Calculated properties

NbW4Mo (1 0 0) (Cmm2, orthorhombic), 9.5 Å film; HISS (remark: doubtful: it includes the strain energy of another functional's geometry); surface energy per unit area 4.31 J/m²